{"compound": "YAgO2", "space_group": "P63/mmc", "system": "at 12 GPa", "method": "SOGGA11-X", "computed band-gap energy [eV]": 6.13}
{"compound": "PbGaIO6", "space_group": "P312", "system": "biaxial ε∥ = +1%, (0001) plane", "method": "DD-r2SCANH", "computed band-gap energy [eV]": 3.90}